First-principles data

r²SCAN+rVV10 predicts that C15H18O3S2 (space group Cc) has a computed band gap of 2.59 eV.
DFT-r2SCAN gives Y2Pd4Al3 (space group Cmce) a width of hyperbolic range of 0.00 eV and a mean interband ε2 from 800 to 2500 nm of 40.
DFT-r2SCAN predicts that MoNi6Ga (space group P4/mmm) has an elastic constant (C11) of 320 GPa, an elastic constant (C12) of 181 GPa, an elastic constant (C13) of 182 GPa, an elastic constant (C33) of 306 GPa, an elastic constant (C44) of 125 GPa and an elastic constant (C66) of 128 GPa.
DFT-r2SCAN predicts that Fr2TlLuF6 (space group Fm-3m) has a distance to the next valence band of 0.83 eV.
r²SCAN+rVV10 shifted to the HSE06 gap gives C12H12CdI2N2 (space group C2/c) a refractive index at 589 nm (at 41° from c) of 2.00, a refractive index at 589 nm (along b) of 2.07 and a refractive index at 589 nm (at 49° from a) of 2.08.
DFT-r2SCAN predicts that Cs2AgPdF6 (space group Fm-3m) has a unscreened plasma energy of free electrons of 1.78 eV, a lowest plasmon of 1.03 eV, a width of clear window above plasmon of 0.10 eV, a sunlight absorbed by an opaque piece of 77 %, a daylight through a 10 nm film of 76 % and a mean interband ε2 from 800 to 2500 nm of 1.3.
r²SCAN+rVV10 predicts that InSb3F18 (space group P-3c1) has a quadrupole coupling size (Sb) of 134 MHz and a highest NQR line (Sb) of 36.8 MHz.
DFT-r2SCAN gives AcPdTeO6 (space group P-31c) a nearest neighbours (Te–O) of 1.93 Å, a nearest neighbours (Pd–O) of 2.10 Å and a nearest neighbours (Ac–O) of 2.53 Å.
r²SCAN+U gives Mn3Sn(PO4)6 (space group P1) an elastic constant (C45) of -0.1 GPa, an elastic constant (C46) of 0.4 GPa and an elastic constant (C56) of 8.2 GPa.
DFT-r2SCAN gives Ti4Fe5Zn (space group P4/mmm) a magnetic moment of 0.52 μB/atom.
r²SCAN+rVV10 predicts that Rb2PaU2S6 (space group C2/m) has a volume of 30.5 Å³/atom.
DFT-r2SCAN predicts that Sr2Ni4GaGe3 (space group P-4m2) has a mean Bader basin volume (Sr) of 17.1 Å³, a mean Bader basin volume (Ni) of 15.8 Å³, a mean Bader basin volume (Ga) of 16.7 Å³ and a mean Bader basin volume (Ge) of 19.6 Å³.